Relaxed structures from a DFT study of Cu on Al's site at the Al core of the 30° Shockley partial in AlSb (F-43m)

They can include metastable forms and reference structures, such as a clean host or a free molecule. Learned potentials proposed many of the starting structures, and made any amorphous part.

The defect in the perfect supercell (Al287CuSb288, charge -2), relaxed in r2SCAN:
576
Lattice="22.7057 -21.4071 0 22.7057 21.4071 0 0 0 17.4789" pbc="T T T"
Sb 22.702 -18.736 0
Al 25.224 -17.842 0.001
Sb 17.659 -15.165 0.001
Sb 25.227 -15.166 0.001
Al 20.181 -14.273 0
Al 27.751 -14.27 0
Sb 12.613 -11.595 0
Sb 20.182 -11.596 0.001
Sb 27.753 -11.596 0.001
Al 15.136 -10.704 0
Al 22.707 -10.705 0
Sb 15.136 -8.027 0
Sb 22.706 -8.029 0.001
Sb 30.281 -8.026 0.003
Al 10.089 -7.134 0
Al 17.66 -7.135 0
Al 25.233 -7.14 0
Sb 10.09 -4.458 0
Sb 17.661 -4.459 0
Sb 25.235 -4.463 0
Al 5.037 -3.569 0
Al 12.613 -3.564 0
Al 20.186 -3.568 0
Sb 5.043 -0.892 0
Sb 12.614 -0.889 0
Sb 20.185 -0.893 0
Sb 27.759 -0.898 -0.001
Sb 35.319 -0.901 0.003
Al 7.565 0.004 0
Al 15.137 0.007 0
Al 22.71 -0.002 0
Sb 7.569 2.678 0
Sb 15.137 2.681 -0.001
Sb 22.708 2.674 -0.001
Sb 30.278 2.67 0
Sb 37.842 2.673 0.001
Al 10.092 3.58 0
Al 17.66 3.577 -0.001
Al 25.232 3.565 0
Al 32.801 3.564 -0.001
Al 40.362 3.564 -0.001
Sb 25.229 6.242 -0.001
Sb 32.797 6.243 0
Al 20.178 7.144 0
Al 27.751 7.133 0
Al 35.32 7.134 0
Sb 27.75 9.81 -0.001
Al 22.694 10.704 0
Al 30.272 10.703 0
Al 15.145 10.785 0.01
Sb 30.273 13.38 0
Al 17.585 14.236 0.01
Al 25.217 14.268 -0.001
Sb 25.223 16.945 -0.001
Al 22.694 21.399 0
Al 36.63 -7.172 2.125
Al 21.439 -17.845 2.185
Sb 21.442 -15.167 2.185
Sb 29.016 -15.161 2.184
Al 16.397 -14.274 2.185
Al 23.965 -14.274 2.185
Sb 16.397 -11.596 2.186
Sb 23.967 -11.597 2.186
Sb 31.545 -11.588 2.18
Al 11.351 -10.703 2.185
Al 18.921 -10.704 2.186
Al 26.492 -10.705 2.184
Sb 11.352 -8.027 2.185
Sb 18.921 -8.028 2.186
Sb 26.489 -8.029 2.188
Sb 34.074 -8.016 2.162
Al 13.874 -7.134 2.185
Al 21.446 -7.138 2.185
Al 29.019 -7.143 2.179
Sb 6.304 -4.459 2.185
Sb 13.875 -4.458 2.185
Sb 21.447 -4.462 2.185
Sb 29.024 -4.465 2.184
Sb 36.574 -4.481 2.161
Al 8.826 -3.565 2.185
Al 16.399 -3.565 2.185
Al 23.974 -3.572 2.184
Al 31.559 -3.586 2.165
Al 39.091 -3.591 2.166
Sb 1.257 -0.895 2.184
Sb 8.829 -0.89 2.185
Sb 16.399 -0.89 2.184
Sb 23.971 -0.895 2.184
Sb 31.542 -0.902 2.184
Sb 39.099 -0.905 2.18
Al 3.778 -0.001 2.185
Al 11.352 0.006 2.185
Al 18.924 0.002 2.184
Al 26.498 -0.006 2.183
Al 34.066 -0.005 2.179
Al 41.616 -0.012 2.181
Sb 3.784 2.675 2.185
Sb 11.354 2.68 2.184
Sb 18.922 2.676 2.183
Sb 26.493 2.672 2.184
Sb 34.057 2.675 2.187
Sb 41.624 2.669 2.184
Al 6.306 3.572 2.184
Al 13.877 3.58 2.184
Al 21.446 3.569 2.184
Al 29.018 3.562 2.184
Al 36.581 3.563 2.184
Sb 21.443 6.243 2.183
Sb 29.014 6.24 2.184
Sb 36.58 6.242 2.186
Sb 13.877 6.251 2.18
Al 8.835 7.147 2.181
Al 16.402 7.145 2.188
Al 23.965 7.136 2.184
Al 31.536 7.134 2.185
Sb 16.397 9.81 2.179
Sb 23.965 9.811 2.183
Sb 31.535 9.812 2.185
Al 11.369 10.721 2.167
Al 18.913 10.708 2.188
Al 26.486 10.702 2.184
Sb 18.921 13.38 2.179
Sb 26.488 13.379 2.183
Al 21.435 14.264 2.188
Al 29.008 14.272 2.184
Sb 21.436 16.942 2.18
Al 23.954 17.834 2.184
Al 35.336 -3.588 4.349
Sb 22.703 -18.735 4.37
Al 25.225 -17.841 4.37
Sb 17.658 -15.167 4.37
Sb 25.229 -15.164 4.37
Al 20.18 -14.275 4.37
Al 27.754 -14.269 4.369
Sb 12.613 -11.596 4.37
Sb 20.181 -11.598 4.37
Sb 27.756 -11.594 4.37
Al 15.135 -10.704 4.37
Al 22.706 -10.706 4.37
Al 30.285 -10.701 4.365
Sb 15.136 -8.027 4.37
Sb 22.705 -8.029 4.371
Sb 30.283 -8.026 4.367
Al 10.09 -7.134 4.369
Al 17.659 -7.135 4.37
Al 25.231 -7.139 4.371
Al 32.82 -7.147 4.35
Sb 10.09 -4.458 4.37
Sb 17.66 -4.459 4.37
Sb 25.234 -4.462 4.37
Sb 32.804 -4.467 4.365
Sb 40.358 -4.468 4.363
Al 5.04 -3.568 4.37
Al 12.613 -3.564 4.37
Al 20.186 -3.569 4.369
Al 27.763 -3.575 4.367
Sb 5.044 -0.892 4.37
Sb 12.614 -0.889 4.37
Sb 20.185 -0.894 4.369
Sb 27.756 -0.897 4.37
Sb 35.32 -0.903 4.366
Sb 42.883 -0.899 4.368
Al 7.566 0.004 4.37
Al 15.138 0.005 4.37
Al 22.71 -0.002 4.369
Al 30.284 -0.01 4.367
Al 37.842 -0.013 4.365
Sb 7.569 2.679 4.37
Sb 15.138 2.679 4.369
Sb 22.708 2.673 4.369
Sb 30.277 2.67 4.37
Sb 37.841 2.668 4.369
Al 10.093 3.577 4.369
Al 17.663 3.569 4.371
Al 25.232 3.565 4.369
Al 32.799 3.565 4.371
Al 40.362 3.561 4.369
Sb 10.095 6.25 4.368
Sb 17.662 6.239 4.37
Sb 25.23 6.241 4.369
Sb 32.796 6.244 4.371
Al 12.62 7.149 4.367
Al 20.183 7.137 4.37
Al 27.752 7.133 4.369
Al 35.319 7.134 4.37
Sb 12.618 9.82 4.363
Sb 20.184 9.809 4.369
Sb 27.751 9.81 4.369
Al 15.147 10.709 4.365
Al 22.703 10.702 4.371
Al 30.272 10.704 4.369
Sb 15.133 13.381 4.364
Sb 22.709 13.377 4.37
Sb 30.274 13.381 4.369
Al 17.657 14.258 4.365
Al 25.227 14.269 4.371
Sb 25.225 16.946 4.369
Al 20.171 17.827 4.367
Al 22.697 21.401 4.369
Al 21.44 -17.844 6.555
Sb 21.443 -15.166 6.555
Sb 29.016 -15.161 6.555
Al 16.396 -14.275 6.555
Al 23.967 -14.273 6.555
Sb 16.396 -11.597 6.555
Sb 23.969 -11.597 6.555
Sb 31.542 -11.591 6.555
Al 11.351 -10.703 6.555
Al 18.92 -10.705 6.555
Al 26.495 -10.704 6.555
Sb 11.351 -8.026 6.555
Sb 18.919 -8.028 6.555
Sb 26.496 -8.028 6.555
Sb 34.062 -8.024 6.554
Al 13.874 -7.134 6.555
Al 21.443 -7.138 6.555
Al 29.026 -7.142 6.554
Al 36.595 -7.147 6.554
Sb 6.305 -4.459 6.555
Sb 13.875 -4.458 6.555
Sb 21.447 -4.461 6.555
Sb 29.021 -4.464 6.554
Sb 36.578 -4.467 6.553
Al 8.827 -3.565 6.555
Al 16.399 -3.566 6.555
Al 23.973 -3.571 6.555
Al 31.552 -3.581 6.554
Al 39.102 -3.584 6.554
Sb 1.258 -0.895 6.555
Sb 8.83 -0.889 6.555
Sb 16.399 -0.891 6.555
Sb 23.97 -0.895 6.555
Sb 31.54 -0.9 6.554
Sb 39.1 -0.902 6.554
Al 3.779 -0.001 6.555
Al 11.352 0.006 6.555
Al 18.925 -0.002 6.555
Al 26.497 -0.005 6.554
Al 34.067 -0.013 6.554
Al 41.62 -0.011 6.555
Sb 3.784 2.676 6.555
Sb 11.354 2.68 6.555
Sb 18.925 2.671 6.555
Sb 26.492 2.672 6.555
Sb 34.058 2.669 6.554
Sb 41.624 2.669 6.555
Al 6.307 3.572 6.555
Al 13.878 3.577 6.555
Al 21.447 3.566 6.555
Al 29.017 3.562 6.554
Al 36.581 3.56 6.555
Sb 13.877 6.249 6.555
Sb 21.447 6.24 6.555
Sb 29.013 6.241 6.555
Sb 36.58 6.24 6.555
Al 8.836 7.143 6.555
Al 16.403 7.14 6.555
Al 23.968 7.134 6.555
Al 31.534 7.137 6.555
Sb 16.399 9.811 6.554
Sb 23.969 9.809 6.555
Sb 31.534 9.813 6.555
Al 11.366 10.709 6.555
Al 18.921 10.702 6.555
Al 26.489 10.702 6.555
Sb 18.921 13.377 6.554
Sb 26.494 13.378 6.555
Al 21.441 14.265 6.555
Al 29.013 14.272 6.555
Sb 21.439 16.943 6.554
Al 23.959 17.834 6.555
Sb 22.703 -18.735 8.74
Al 25.225 -17.84 8.74
Sb 17.658 -15.167 8.74
Sb 25.229 -15.164 8.74
Al 20.18 -14.275 8.74
Al 27.754 -14.269 8.741
Sb 12.613 -11.596 8.739
Sb 20.181 -11.598 8.739
Sb 27.756 -11.594 8.74
Al 15.135 -10.704 8.74
Al 22.706 -10.706 8.739
Al 30.285 -10.701 8.745
Sb 15.136 -8.027 8.74
Sb 22.705 -8.029 8.738
Sb 30.283 -8.026 8.742
Al 10.09 -7.134 8.74
Al 17.659 -7.135 8.74
Al 25.231 -7.139 8.738
Sb 10.09 -4.458 8.74
Sb 17.66 -4.459 8.74
Sb 25.234 -4.462 8.739
Sb 32.804 -4.467 8.743
Sb 40.358 -4.468 8.746
Al 5.04 -3.568 8.74
Al 12.613 -3.564 8.74
Al 20.186 -3.569 8.74
Al 27.763 -3.576 8.742
Sb 5.044 -0.892 8.74
Sb 12.614 -0.889 8.74
Sb 20.185 -0.894 8.741
Sb 27.756 -0.897 8.739
Sb 35.32 -0.903 8.742
Sb 42.883 -0.899 8.741
Al 7.566 0.004 8.74
Al 15.138 0.005 8.74
Al 22.71 -0.002 8.74
Al 30.284 -0.01 8.742
Al 37.842 -0.013 8.744
Sb 7.569 2.679 8.74
Sb 15.138 2.679 8.741
Sb 22.708 2.673 8.741
Sb 30.276 2.67 8.739
Sb 37.841 2.668 8.74
Al 10.093 3.577 8.741
Al 17.663 3.569 8.738
Al 25.232 3.565 8.74
Al 32.799 3.565 8.738
Al 40.362 3.561 8.741
Sb 10.095 6.25 8.742
Sb 17.663 6.239 8.739
Sb 25.229 6.241 8.741
Sb 32.796 6.244 8.738
Al 12.62 7.149 8.742
Al 20.183 7.136 8.739
Al 27.752 7.133 8.74
Al 35.319 7.134 8.739
Sb 12.618 9.82 8.746
Sb 20.184 9.809 8.74
Sb 27.751 9.81 8.741
Al 15.147 10.709 8.744
Al 22.703 10.702 8.739
Al 30.272 10.704 8.74
Sb 15.133 13.381 8.745
Sb 22.709 13.377 8.739
Sb 30.274 13.381 8.741
Al 17.657 14.258 8.744
Al 25.227 14.269 8.738
Sb 25.225 16.946 8.741
Al 20.171 17.827 8.742
Al 22.697 21.401 8.74
Al 32.819 -7.147 8.758
Al 35.336 -3.588 8.757
Al 21.439 -17.845 10.925
Sb 21.442 -15.167 10.925
Sb 29.016 -15.161 10.926
Al 16.397 -14.274 10.925
Al 23.965 -14.274 10.925
Sb 16.397 -11.596 10.924
Sb 23.967 -11.597 10.924
Sb 31.545 -11.588 10.93
Al 11.351 -10.703 10.925
Al 18.921 -10.705 10.924
Al 26.492 -10.705 10.926
Sb 11.352 -8.027 10.925
Sb 18.921 -8.028 10.924
Sb 26.489 -8.029 10.922
Sb 34.074 -8.016 10.946
Al 13.874 -7.134 10.925
Al 21.446 -7.138 10.924
Al 29.019 -7.143 10.93
Sb 6.304 -4.459 10.925
Sb 13.875 -4.458 10.925
Sb 21.447 -4.462 10.925
Sb 29.023 -4.465 10.925
Sb 36.574 -4.48 10.945
Al 8.826 -3.565 10.925
Al 16.399 -3.565 10.925
Al 23.974 -3.572 10.925
Al 31.558 -3.586 10.943
Al 39.092 -3.591 10.942
Sb 1.257 -0.895 10.925
Sb 8.829 -0.89 10.925
Sb 16.399 -0.89 10.925
Sb 23.971 -0.895 10.925
Sb 31.542 -0.902 10.925
Sb 39.099 -0.905 10.929
Al 3.778 -0.001 10.925
Al 11.352 0.006 10.925
Al 18.924 0.002 10.925
Al 26.498 -0.006 10.926
Al 34.065 -0.004 10.929
Al 41.616 -0.012 10.928
Sb 3.784 2.675 10.925
Sb 11.354 2.68 10.925
Sb 18.922 2.676 10.926
Sb 26.493 2.672 10.925
Sb 34.057 2.676 10.921
Sb 41.624 2.669 10.925
Al 6.306 3.572 10.925
Al 13.877 3.58 10.926
Al 21.446 3.569 10.925
Al 29.017 3.562 10.925
Al 36.581 3.563 10.925
Sb 21.443 6.243 10.926
Sb 29.014 6.24 10.925
Sb 36.58 6.242 10.924
Sb 13.877 6.251 10.929
Al 8.835 7.147 10.928
Al 16.402 7.145 10.921
Al 23.965 7.135 10.925
Al 31.536 7.134 10.924
Sb 16.397 9.809 10.93
Sb 23.965 9.811 10.926
Sb 31.535 9.812 10.925
Al 11.369 10.721 10.943
Al 18.914 10.708 10.921
Al 26.486 10.702 10.925
Sb 18.921 13.38 10.93
Sb 26.488 13.379 10.926
Al 21.435 14.264 10.921
Al 29.008 14.272 10.925
Sb 21.436 16.942 10.929
Al 23.954 17.834 10.926
Al 36.63 -7.172 10.983
Sb 22.702 -18.736 13.11
Al 25.224 -17.842 13.11
Sb 17.659 -15.165 13.109
Sb 25.227 -15.166 13.109
Al 20.181 -14.273 13.11
Al 27.751 -14.27 13.11
Sb 12.613 -11.595 13.109
Sb 20.182 -11.596 13.109
Sb 27.753 -11.596 13.109
Al 15.136 -10.704 13.109
Al 22.707 -10.705 13.109
Al 30.279 -10.698 13.117
Sb 15.136 -8.027 13.109
Sb 22.706 -8.029 13.109
Sb 30.28 -8.026 13.106
Al 10.089 -7.134 13.11
Al 17.66 -7.135 13.11
Al 25.233 -7.14 13.11
Sb 10.09 -4.458 13.11
Sb 17.661 -4.459 13.11
Sb 25.235 -4.463 13.109
Sb 32.823 -4.48 13.113
Sb 40.346 -4.481 13.127
Al 5.037 -3.569 13.11
Al 12.613 -3.564 13.11
Al 20.186 -3.568 13.11
Al 27.765 -3.578 13.112
Sb 5.043 -0.892 13.11
Sb 12.614 -0.889 13.11
Sb 20.185 -0.893 13.11
Sb 27.759 -0.898 13.11
Sb 35.318 -0.899 13.105
Sb 42.882 -0.902 13.112
Al 7.565 0.004 13.11
Al 15.137 0.007 13.11
Al 22.71 -0.002 13.11
Al 30.287 -0.011 13.112
Al 37.837 -0.009 13.117
Sb 7.569 2.678 13.11
Sb 15.137 2.681 13.11
Sb 22.708 2.674 13.11
Sb 30.278 2.67 13.109
Sb 37.842 2.673 13.109
Al 10.092 3.579 13.11
Al 17.66 3.578 13.11
Al 25.232 3.565 13.11
Al 32.801 3.564 13.109
Al 40.362 3.564 13.11
Sb 17.657 6.249 13.112
Sb 25.229 6.242 13.11
Sb 32.797 6.243 13.109
Sb 10.097 6.251 13.112
Al 20.178 7.144 13.11
Al 27.751 7.133 13.11
Al 35.319 7.134 13.109
Al 12.618 7.169 13.112
Sb 12.626 9.834 13.127
Sb 20.174 9.816 13.113
Sb 27.75 9.81 13.11
Al 22.694 10.704 13.11
Al 30.272 10.703 13.11
Al 15.145 10.783 13.099
Sb 22.698 13.38 13.112
Sb 30.273 13.38 13.11
Al 17.585 14.235 13.098
Al 25.217 14.268 13.11
Sb 25.223 16.945 13.11
Al 20.15 17.822 13.112
Al 22.694 21.399 13.11
Al 32.829 -7.171 13.176
Al 35.361 -3.587 13.173
Sb 15.075 13.421 13.217
Al 21.441 -17.84 15.294
Sb 21.444 -15.163 15.294
Sb 29.011 -15.167 15.294
Al 16.397 -14.273 15.294
Al 23.967 -14.272 15.294
Sb 16.398 -11.596 15.294
Sb 23.968 -11.596 15.294
Sb 31.542 -11.596 15.294
Al 11.351 -10.703 15.294
Al 18.921 -10.704 15.294
Al 26.493 -10.704 15.294
Al 34.049 -10.623 15.294
Sb 11.352 -8.027 15.294
Sb 18.921 -8.028 15.294
Sb 26.492 -8.029 15.294
Sb 34.183 -7.985 15.293
Al 13.875 -7.134 15.294
Al 21.446 -7.138 15.294
Al 29.024 -7.147 15.294
Cu 36.582 -7.136 15.292
Sb 36.579 -4.593 15.29
Sb 6.304 -4.459 15.294
Sb 13.875 -4.458 15.294
Sb 21.447 -4.461 15.294
Sb 29.027 -4.467 15.294
Al 8.826 -3.565 15.294
Al 16.399 -3.565 15.294
Al 23.974 -3.572 15.294
Al 31.565 -3.59 15.294
Al 39.021 -3.589 15.293
Sb 1.255 -0.897 15.294
Sb 8.829 -0.889 15.294
Sb 16.399 -0.89 15.294
Sb 23.972 -0.895 15.294
Sb 31.545 -0.904 15.294
Sb 39.105 -0.901 15.294
Al 3.775 -0.004 15.294
Al 11.352 0.008 15.294
Al 18.924 0.003 15.294
Al 26.498 -0.006 15.294
Al 34.071 -0.008 15.294
Al 41.615 -0.004 15.294
Sb 3.78 2.672 15.294
Sb 11.354 2.681 15.294
Sb 18.922 2.677 15.294
Sb 26.493 2.672 15.294
Sb 34.059 2.673 15.294
Sb 41.627 2.675 15.294
Al 6.303 3.568 15.294
Al 13.876 3.584 15.294
Al 21.445 3.571 15.294
Al 29.018 3.562 15.294
Al 36.581 3.563 15.294
Sb 21.442 6.245 15.294
Sb 29.014 6.241 15.294
Sb 36.581 6.242 15.294
Sb 13.876 6.255 15.294
Al 8.828 7.146 15.294
Al 23.964 7.137 15.294
Al 31.536 7.134 15.294
Al 16.396 7.168 15.294
Sb 16.378 9.833 15.294
Sb 23.963 9.812 15.294
Sb 31.535 9.812 15.294
Al 18.897 10.719 15.294
Al 26.484 10.702 15.294
Sb 18.893 13.39 15.294
Sb 26.487 13.379 15.294
Al 21.411 14.261 15.294
Al 29.008 14.271 15.294
Sb 21.432 16.941 15.294
Al 23.95 17.831 15.294
Al 32.829 -7.171 17.411
Al 35.363 -3.589 17.409
Sb 15.075 13.422 17.369
Al 30.279 -10.698 17.472
Sb 32.824 -4.48 17.473
Sb 40.346 -4.48 17.46
Al 27.765 -3.578 17.476
Sb 42.881 -0.902 17.477
Al 30.287 -0.011 17.476
Al 37.838 -0.009 17.471
Sb 17.657 6.249 17.476
Sb 10.097 6.251 17.477
Al 12.618 7.17 17.476
Sb 12.626 9.834 17.461
Sb 20.174 9.816 17.475
Sb 22.698 13.38 17.476
Al 20.15 17.822 17.476
